First-principles data

Tl<sub>5</sub>Br<sub>4</sub>I (space group C2/m), (110) surface, 8.9 Å thick film
functional: mBEEF
IP: 5.9 eV

RuSbAs (space group P2<sub>1</sub>/c), (110) surface, 12.4 Å thick film
functional: DFT (r2SCAN)
IP: 4.8 eV

Ca<sub>2</sub>PtO<sub>4</sub> (space group Pbam), (100) surface, 14.3 Å thick film
functional: optB86b-vdW
IP: 4.4 eV

LaVO<sub>4</sub> (space group I4<sub>1</sub>/a), (001) surface, 8.9 Å thick film
functional: HISS
IP: 8.5 eV

AgP<sub>2</sub>VS<sub>6</sub>, two-dimensional crystal
functional: TASK
remark: not the ground state
IP: 6.1 eV

KLiPdCl<sub>6</sub> (space group P312), (11-20) surface, 9.4 Å thick film
functional: HISS
IP: 8.2 eV

ScAlO3 perovskite (space group Pnma), (100) surface, 10.4 Å film
functional: WC
IP: 6.5 eV

RbCaBrI<sub>2</sub> (space group P2<sub>1</sub>/m), (010) surface, 9.2 Å thick film
functional: DFT (r2SCAN)
IP: 6.1 eV

BiInS3 (space group Pnma), (001) surface, 6.5 Å film
functional: hybrid DFT (HSE06)
IP: 6.5 eV

MgCd<sub>2</sub>Hg<sub>2</sub>Se<sub>5</sub> (space group I-4m2), (100) surface, 4.3 Å thick film
functional: mTASK
IP: 5.6 eV

CsLaSTe (space group R3m), (11-20) surface, 11.2 Å thick film
functional: optB88-vdW
IP: 4.0 eV

CuMnBiSe<sub>3</sub> (space group P2<sub>1</sub>/m), (100) surface, 15.1 Å thick film
functional: r2SCAN+rVV10
remark: not the ground state
IP: 4.4 eV